Calculated properties

formula, symmetry, system, theory, QTAIM charge of a single In atom 2.5 Å away from the defect centre [e], mean Bader charge on 2 In atoms at 2.6 Å from the defect centre [e], QTAIM charge of a single In atom 2.7 Å away from the defect centre [e], QTAIM charge of a single O atom 2.7 Å away from the defect centre [e], QTAIM charge of a single O atom 2.9 Å away from the defect centre [e], mean Bader charge on 2 O atoms at 3.0 Å from the defect centre [e]
bixbyite In2O3, Ia-3, "Br on O's site, charge +1", r²SCAN, 1.85, 1.87, 1.88, -1.28, -1.28, -1.28